Compound; Symmetry; Theory; Remark; Result
trigonal Al₃Fe₂; P3̄m1, trigonal; PBEsol; not the ground state; "crystallographic density D_x 4.543 g/cm3; mean nearest-neighbour distance 2.385 Å; unit cell dimension a 4.081 Å; c 4.882 Å; average first-shell bond length around the Al site 2.648 Å"
Mo3CoNi2Si3; P3m1; r2SCAN; -; "crystallographic density D_x 7.148 g/cm3; mean nearest-neighbour distance 2.354 Å; unit cell dimension a 3.804 Å; c 10.17 Å; average first-shell bond length around the Mo site 2.592 Å"